{"formula": "Li₂GeWO₆", "sg": "R3̄, No. 148", "case": "(101̄0) in-plane biaxial strain of +3.6%", "xc": "PBE", "volume per atom [Å^3/atom]": 10.3}
{"formula": "chromium(II) iodide", "sg": "P2₁, No. 4", "case": "(010) in-plane biaxial strain of +3%", "xc": "PBE+D3(BJ)", "remark": "doubtful: the gap is so narrow that the bands may be inverted", "directionally averaged hole effective mass (harmonic mean) [m0]": 1.960}
{"formula": "ordered InAl₀.₅Ga₀.₅O₃", "sg": "R3, No. 146", "xc": "PBEsol", "computed band gap [eV]": 2.06}
{"formula": "ordered Ge₂.₅Si₀.₅C", "sg": "R3m, No. 160", "case": "under biaxial strain of +2% in the (0001) plane, other dimensions fixed", "xc": "GFN1-xTB (tight binding)", "electronic DOS in a window of about ±0.2 eV centered on the Fermi energy [states/eV per atom]": 0.090, "E_strain [meV/atom]": 9.369, "half-trace of the in-plane stress tensor (compression negative) [GPa]": 3.950}